Simulation summary

Formula & Space group & System & Theory & Result \\
\hline
AlNaAsI & Fmmm & -0.5% biaxial strain in the (010) plane & MACE-MPA-0+D3(BJ) (machine-learned potential) & V/N 26 A^3/atom \\
SnZnSc$_2$O$_6$ & P$\bar{6}$m2 & - & DFT (PBEsol) & formation energy -2.5 eV atom⁻¹ \\
ordered Ba0.5Ca0.5TiO3 & No. 123 & under biaxial strain of +4.5% in the (110) plane, other dimensions fixed & MACE-MPA-0 (machine-learned potential) & ΔE vs. the undeformed cell 58.49 meV atom⁻¹; average in-plane stress (σ$_{xx}$ + σ$_{yy}$)/2 (tensile > 0) 14.90 GPa \\
caesium bismuth bromide & P$\bar{3}$m1 & - & PBE+D4 & reciprocal of the direction-averaged inverse hole effective mass 1.246 m_e \\